Calculated properties

Calculations on TaScC in Pmmn with r2SCAN yield a formation energy of -0.64 eV per atom.

With r2SCAN, we obtain for Co6Fe in R-3 a formation energy of 0.00 eV per atom.